Computed values

Q: What does DFT (PBEsol) give for KMgYN₂ in P-4m2, #115?
A: The second-order elastic constant C13 is 7.71 GPa, the second-order elastic constant C33 is 54.36 GPa, the second-order elastic constant C44 is 2.83 GPa and the ν_VRH is 0.311.

Task: estimate the DFT (LDA) result for Al3PAs2 in I-4m2.
Answer: second-order elastic constant C13 60.61 GPa, second-order elastic constant C33 117.4 GPa, second-order elastic constant C44 55.64 GPa, ν_VRH 0.273, calculated Vickers hardness (empirical relation) 6.466 GPa and longitudinal sound velocity vl (polycrystalline) 6.403 km s⁻¹

Q: What does PBE+D3(BJ) give for InGaS₂ in P6₃mc, #186?
A: The second-order elastic constant C13 is 11.06 GPa, the second-order elastic constant C33 is 38.60 GPa and the second-order elastic constant C44 is 9.69 GPa.

Task: estimate the DFT (r2SCAN) result for Al3P2As in P3m1.
Answer: second-order elastic constant C13 42.53 GPa, second-order elastic constant C33 171.2 GPa and second-order elastic constant C44 43.52 GPa

Task: estimate the DFT (PBEsol) result for hafnium germanate in P-42₁m, #113.
Answer: second-order elastic constant C13 160.1 GPa, second-order elastic constant C33 481.3 GPa, second-order elastic constant C44 115.8 GPa, ν_VRH 0.284, longitudinal sound velocity vl (polycrystalline) 6.919 km s⁻¹ and transverse acoustic velocity vT in polycrystalline form 3.802 km s⁻¹

Task: estimate the DFT (PBE) result for AuIn in P4/mmm, #123 (started as P4/mmm).
Answer: second-order elastic constant C13 61.77 GPa, second-order elastic constant C33 105.0 GPa, second-order elastic constant C44 6.97 GPa, ν_VRH 0.450, longitudinal sound velocity vl (polycrystalline) 2.566 km s⁻¹ and transverse acoustic velocity vT in polycrystalline form 0.776 km s⁻¹

Task: estimate the AM05 result for KMgScN2 in P-4m2.
Answer: second-order elastic constant C13 11.05 GPa, second-order elastic constant C33 72.75 GPa, second-order elastic constant C44 4.05 GPa and ν_VRH 0.303

Q: What does DFT (PBEsol) give for ZnSnO3 in R32 (started as R32)?
A: The second-order elastic constant C13 is 111.0 GPa, the second-order elastic constant C33 is 246.3 GPa, the second-order elastic constant C44 is 52.99 GPa, the ν_VRH is 0.351, the longitudinal sound velocity vl (polycrystalline) is 6.037 km s⁻¹ and the transverse acoustic velocity vT in polycrystalline form is 2.892 km s⁻¹.